compound, space group, case, theory, remark, result
δ-Ni₂Si(100) slab in which one Ni atom 4.4 Å below the Ni-terminated surface is replaced by W, -, lattice parameters b < a < c, rev-vdW-DF2, this method missed its lab check on pure metals; the clean slab may be magnetic, "formation energy of substitutional W on the Ni site, referenced to solid W and ferromagnetic solid Ni 1.52 eV"
OH⁻ + NbO fragmentation channel in DEA to gaseous NbO(OH), -, -, ωB97M-V//ωB97X-D3(BJ), not checked against measurements, reaction threshold energy from thermochemistry at 0 K 3.00 eV
pseudomorphic Mo overlayer on Pd(111), -, -, rev-vdW-DF2, the same calculation in r2SCAN+rVV10 missed its lab check on wetting, "formation energy per atom of monolayer 1 relative to the unstrained bulk metal (negative = wetting) 0.53 eV; incremental formation energy per atom of layer 2 vs. unstrained bulk metal 0.22 eV; incremental formation energy per atom of layer 3 vs. unstrained bulk metal 0.32 eV; energy per unit area to cover the bare substrate with one monolayer taken from the bulk metal 1.27 J/m^2; −E_ads per atom for the first monolayer, relative to free atoms (positive = bound) 6.23 eV; energy change per atom on swapping the first monolayer with the substrate's outermost layer -0.86 eV"
gaseous ClNO, -, name: nitrosyl chloride, PBE0-D3(BJ)//ωB97X-D3(BJ), not checked against measurements, "vertical ionization potential 11.32 eV; ionization energy (adiabatic, cation in loosely held pieces) 10.71 eV; vertical electron affinity 1.25 eV; adiabatic electron affinity for forming the anion as weakly bound fragments 2.11 eV; vertical detachment energy of the anion (weakly bound fragments) 3.26 eV"
BN, No. 216, "N-site Sn at the (111) ISF, in the q = -1 charge state", HSE06 on r2SCAN geometries, not checked against measurements, "dopant segregation energy at the site closest to the fault plane, taken from the side of the polar fault with the lower dopant energy, negative values meaning segregation is favored -0.410 eV"
second intermediate in the aqueous cleavage of the Si-N bond of Si(OPO(OH)2)(OH)2-NHSiH3 (a cluster model of nitride in phosphoric acid) by F⁻, -, "3 further explicit waters, etchant at 1 mol/L, associative path; at this point: adduct", B3LYP-D4/C-PCM, -, length of the Si–N bond to the leaving group 2.010 Å; new-bond length d(Si–F) 1.692 Å; angle θ between the newly formed bond and the bond to the leaving group (LG) 177 °
P42/nmc tetragonal modification of Hf₀.₅Zr₀.₅O₂, -, "coherent with the (001) plane of the polar phase at -1% biaxial strain, in its own most stable orientation, one SQS supercell (Hf₁₆Zr₁₆O₆₄)", PBEsol, not checked against measurements, one third of the trace of the optical dielectric tensor 5.38
AlAs, -, "Sb replacing Al (Sb_Al), q = +2, n_def = 1 × 10²⁰ cm⁻³, no scattering by free carriers", HSE06 (partly with r2SCAN force constants) + T-matrix and Boltzmann transport, "the same calculation in r2SCAN missed its lab check on dopants that give free carriers; the defect's scattering is probably a little low; from a small supercell, whose images affect the defect strongly", mean phonon-defect scattering rate at 0.5 THz (force-constant perturbation only) 0.0032 ns⁻¹; mean phonon-defect scattering rate at 1 THz (force-constant perturbation only) 0.084 ns⁻¹; mean phonon-defect scattering rate at 1.5 THz (force-constant perturbation only) 0.54 ns⁻¹; mean phonon-defect scattering rate at 2 THz (force-constant perturbation only) 2.6 ns⁻¹; mean phonon-defect scattering rate at 3 THz (force-constant perturbation only) 41 ns⁻¹; mean phonon-defect scattering rate at 4 THz (force-constant perturbation only) 19 ns⁻¹